* amorphous Ga-Zn oxide (Ga:Zn = 5:1), Ga atom (with a share of the trapped electrons; neighbours O at 1.92, 1.98 and 2.09 Å; nearest metal Zn at 2.47 Å; 3.84 Å from the defect) at interstitial H (charge -1; as a hydroxyl; nearest metals Ga at 2.5 Å, Zn at 2.6 Å, Ga at 2.7 Å, Zn at 2.8 Å and Ga at 3.0 Å): r2SCAN (remark: such values missed their lab check; a learned potential made the glass; metals trap two of the electrons) C_Q (e²qQ/h) of ⁷¹Ga -33.8 MHz, quadrupole asymmetry parameter η 0.67
* a-Ga-Zn-O (cation ratio Ga:Zn = 2:1), Ga atom (bonded to 4 O at 1.83 to 1.87 Å) (the 2nd highest in coupling of 3 such), non-defective cell, melt-quench realization 4: HSE06 on r2SCAN geometries (remark: such values missed their lab check; a learned potential made the glass) C_Q (e²qQ/h) of ⁷¹Ga 11.7 MHz
* amorphous-phase Ga2O3, Ga atom (bonded to 4 O; 2.48 Å from the defect) at interstitial H (charge -1; as a hydroxyl; nearest metals Ga at 2.4 Å, Ga at 2.5 Å, Ga at 2.6 Å, Ga at 2.6 Å and Ga at 2.9 Å): LAK on r2SCAN geometries (remark: such values missed their lab check; a learned potential made the glass; metals trap two of the electrons; includes a lasting rearrangement of the glass) C_Q (e²qQ/h) of ⁷¹Ga 12.1 MHz
* a-In-Ga-O (cation ratio In:Ga = 1:5), Ga atom (bonded to 4 O at 1.81 to 1.87 Å), non-defective cell, melt-quench realization 4: HSE06 on r2SCAN geometries (remark: such values missed their lab check; a learned potential made the glass) C_Q (e²qQ/h) of ⁷¹Ga 10.6 MHz